First-principles data

* InRhSc2 (P4/mmm, No. 123): r2SCAN meta-GGA real part ε1 of the complex permittivity for 633 nm light 0.32, imaginary dielectric function ε2(633 nm) 16
* alpha-CeAl3 (P63/mmc): r2SCAN meta-GGA real part ε1 of the complex permittivity for 633 nm light -4.0, imaginary dielectric function ε2(633 nm) 24
* In2PdMg5 (I4/mmm, No. 139): r2SCAN meta-GGA real part ε1 of the complex permittivity for 633 nm light -25, imaginary dielectric function ε2(633 nm) 18
* MnCrVNb (F-43m, No. 216): r2SCAN meta-GGA real part ε1 of the complex permittivity for 633 nm light 7.3, imaginary dielectric function ε2(633 nm) 29
* Al2Ni2Si (P-3m1, No. 164): r2SCAN meta-GGA real part ε1 of the complex permittivity for 633 nm light 6.3, imaginary dielectric function ε2(633 nm) 16
* CuPtSr2 (R3m, No. 160): r2SCAN+rVV10 real part ε1 of the complex permittivity for 633 nm light -2.6, imaginary dielectric function ε2(633 nm) 6.3
* CrCeGe3 (P63/mmc, No. 194): r2SCAN meta-GGA real part ε1 of the complex permittivity for 633 nm light 8.1, imaginary dielectric function ε2(633 nm) 27
* Ga3Fe5 (Cmmm, No. 65): r2SCAN meta-GGA real part ε1 of the complex permittivity for 633 nm light -6.1, imaginary dielectric function ε2(633 nm) 18